amorphous phase of In-Ga-Zn-O with 1:2:1 cation stoichiometry, Zn atom (neighbours O at 1.92, 1.95, 1.98 and 2.09 Å; nearest metal Ga at 3.07 Å; 2.68 Å from the defect) at an O vacancy with one H 3.4 Å away (charge 0; as H on metal; the missing O was bonded to 1 In, 2 Ga and 1 Zn; the metals nearest to the vacant site are In at 1.8 Å, Zn at 2.0 Å, Ga at 2.5 Å, Ga at 3.2 Å and Ga at 3.3 Å)
functional: r2SCAN
remark: not checked against measurements; a learned potential made the glass; the isotropic part lacks core polarization; this form is never the stable one in HSE06
⁶⁷Zn isotropic hyperfine parameter A_iso: 16.7 MHz
principal ⁶⁷Zn hyperfine coupling constant of smallest magnitude: 15.2 MHz
principal ⁶⁷Zn hyperfine coupling constant of intermediate magnitude: 15.9 MHz
⁶⁷Zn hyperfine coupling A_zz (largest-magnitude principal value): 19.0 MHz

Mg at the Σ3 (112)[1-10] symmetric tilt grain boundary (coherent twin) in bcc W, 1.36 solute atoms per nm²
functional: r2SCAN
remark: this method missed its lab check
solute segregation energy from its most stable site in bulk W to the most favourable segregation site (negative for exothermic segregation): -0.12 eV

amorphous Ga-Zn oxide (Ga:Zn = 2:1), Zn atom (neighbours O at 1.95, 1.96 and 2.10 Å; H at 1.64 Å; nearest metal Ga at 2.91 Å; 1.64 Å from the defect) at an O vacancy holding one H (charge +1; as H on metal; the missing O was bonded to 2 Ga and 1 Zn; nearest metals Ga at 1.6 Å, Zn at 1.9 Å, Ga at 2.1 Å, Zn at 3.4 Å and Zn at 3.7 Å)
functional: LAK on r2SCAN geometries
remark: such values missed their lab check; a learned potential made the glass
electric quadrupole interaction constant C_Q(⁶⁷Zn): 21.0 MHz
EFG asymmetry parameter η: 0.33

AsGa, silver-on-gallium substitution, charge -1, spin 1/2, about C1 symmetry, nucleus: As with 3 Ga at 2.42 to 2.44 Å and 1 Ag at 2.55 Å, with the most spin
functional: PBEsol on HSE06 geometries
remark: sensitive to the k-mesh; the isotropic part lacks core polarization; in a test radical the isotropic part was over 25% off the all-electron value
⁷⁵As isotropic hyperfine coupling constant a_iso: 93.6 MHz
b(⁷⁵As) (anisotropic hf term, A∥ = a + 2b): 70.2 MHz

clean molybdenum (110) surface, ordered monolayer of the phosphonic acid C7H9O3P (R-PO(OH)2 → RPO3H* + ½ H2, R = benzyl), molecules packed at 3.58 per nm², 1 to a cell
functional: rev-vdW-DF2
remark: this kind of calculation missed its lab check; such changes were mostly too negative
Φ_coated − Φ_uncoated: -2.19 eV

TeZn, interstitial potassium
functional: DD-RSH-CAM
K–Zn nearest-neighbour bond length for charge +1: 2.87 angstrom

F/TiSi(210) with Si/Ti termination, F present as an atomic layer, axes b < c < a, 5.1 F atoms/nm²
functional: RPBE on rescaled rev-vdW-DF2 geometries
remark: the same calculation in rev-vdW-DF2 missed its lab check on pure metals
average adsorption energy per F atom relative to HF(g) − ½ H₂(g), negative if exothermic: -1.05 eV

amorphous Ga2O3, O atom (neighbours Ga at 1.86 Å (which has 4 O), Ga at 1.93 Å (5 O), Ga at 2.02 Å (5 O); 2.68 Å from the defect) at an O vacancy with one H 2.9 Å away (charge 0; as H on metal; the missing O was bonded to 3 Ga; the metals nearest to the vacant site are Ga at 1.4 Å, Ga at 1.8 Å, Ga at 2.6 Å, Ga at 3.4 Å and Ga at 3.5 Å)
functional: LAK on r2SCAN geometries
remark: not checked against measurements; a learned potential made the glass; this form is never the stable one in HSE06
oxygen-17 isotropic hyperfine coupling (HFC): -94.0 MHz
smallest-magnitude ¹⁷O A-tensor principal component: -70.0 MHz
oxygen-17 principal hyperfine parameter A of intermediate magnitude: -72.0 MHz
¹⁷O hyperfine principal value (largest in magnitude): -139 MHz

AlN, osmium-on-aluminum substitution, charge -1, spin 1, about C3v symmetry, nucleus: N with 4 Al at 1.86 to 1.90 Å, 4.79 Å from the atom with the most spin, mean of 6 alike
functional: HSE06
p-orbital spin population in the atom's PAW sphere: 0.004 electrons

a-HfO₂ with OH coverage of 6.7 nm⁻², N atom (in C7H11HfN; bonded to 2 C and Hf, and to Hf of the surface) of the adsorbed product of the step O-H* + O-Hf(C5H5)(NMe2)2* → (O)2Hf(C5H5)(NMe2)* + HNMe2 (earlier: HfCp(NMe2)3 binds at O-H and loses NMe2 as HNMe2), surface concentration Γ = 0.84 nm⁻²
functional: HSE06 ΔSCF on r2SCAN+rVV10 geometries
remark: its lab check passed, but had no case like this; one small patch, and a learned potential made the glass; the product may have lower forms
E_B(N 1s) (adsorbate-free surface E_vac = 0, calibrated to one experimental line): 402.58 eV

cubic La2O3 (Ia-3), Ca on La's site, on the 24d site with 6 O neighbours at a mean 2.45 Å, with the pure elements as reservoirs
functional: r2SCAN with HSE06 band edges
remark: not checked against measurements
formation energy with the Fermi level at midgap: 2.34 eV
preferred defect charge q with the electron chemical potential at mid-gap: -1 e

Si₂Ti (#70), random substitution of titanium by molybdenum, concentration 9% on the titanium sublattice, 2.9 per 100 sites overall
functional: PBEsol
density: 4.36 g/cm3
volume dilatation referred to a perfect lattice of as many sites (uncertain by no less than 0.5 percentage points): -0.4 %

amorphous indium zinc oxide with an atomic In:Zn ratio of 2:1, In atom (bonded to 6 O; 2.61 Å from the defect) at interstitial H (charge +1; as a hydroxyl; nearest metals Zn at 2.4 Å, Zn at 2.5 Å, In at 2.6 Å, Zn at 2.6 Å and Zn at 3.0 Å)
functional: r2SCAN
remark: not checked against measurements; a learned potential made the glass; without the cell's charged background, about 0.2 eV higher per unit of positive charge; with the core hole its sign may differ
initial-state chemical shift of the In 1s binding energy from its mean in the defect-free film: -0.18 eV
initial-state In 1s core-level binding energy shift relative to the same atom in the defect-free structure: -0.15 eV

aqueous oxidation of the Si-Sb bond of SiH2(OH)-SbH2 (a cluster model of antimony-doped silicon) by H2SO5, 3 more H2O in the explicit shell, preassociated etchant at 1 mol/L, alternative to the lowest route, oxidation via several elementary steps
functional: PBE0-D3(BJ)/SMD//B3LYP-D4
remark: this method missed its lab check
Gibbs energy of activation at 25 °C taken as the largest increase from the reactants or any preceding minimum: 56.4 kJ/mol

amorphous InGaZnO4 with 6.9 OH per nm², C atom (in C3H7AlO; bonded to H, O and 2 C) of the adsorbed product of the step O-H* + O-AlMe(OiPr)* → (O)2Al(OiPr)* + CH4 (earlier: AlMe2(OiPr) monomer binds at O-H and loses Me as CH4), coverage 0.86 per nm²
functional: PBEsol ΔSCF on r2SCAN+rVV10 geometries
remark: not checked against measurements; one small patch, and a learned potential made the glass; the surface is metastable, as it has a lower form; the product may have lower forms
shift in carbon 1s binding energy from that of carbon bonded to H, O and 2 C in an isolated AlMe2(OiPr) molecule: -0.54 eV

(0001) surface of β-Si₃N₄ bearing 6.0 NH₂ and 6.0 NH per square nanometer, band of the antisymmetric Si-N stretch of NH bonded to two Si (one mode per cell) at the reacting site after the step N-H* + MoCl5 → N-MoCl4* + HCl, cell area 1.5 nm²
functional: r2SCAN+rVV10
remark: not checked against measurements; other bonds also changed, which the equation doesn't show; the product may have lower forms; less sure, as it couples to atoms that were held
infrared intensity I_⊥ (per cell, field perpendicular to the surface plane): 1.7 km/mol